Computed values

* Ba6SbP3 (I-42d): r²SCAN shear modulus 14 GPa, Young's modulus 36 GPa
* Zr5Sn3C (P6_3/mcm, #193): r²SCAN shear modulus 77 GPa, Young's modulus 190 GPa
* ZrNbGa6 (P4/mmm, #123): r²SCAN shear modulus 95 GPa, Young's modulus 225 GPa
* Cu2Al3 (P-3m1, #164): r²SCAN shear modulus 65 GPa, Young's modulus 165 GPa
* Sr3(AsO4)2 (R-3m): r²SCAN shear modulus 44 GPa, Young's modulus 115 GPa
* Sc5O2 (C2/c, #15): r²SCAN shear modulus 64 GPa, Young's modulus 160 GPa
* Cu2SiS3 (Cmc2_1, #36): r²SCAN shear modulus 40 GPa, Young's modulus 104 GPa
* Sc6SiS4 (Cmcm, #63): r²SCAN shear modulus 48 GPa, Young's modulus 123 GPa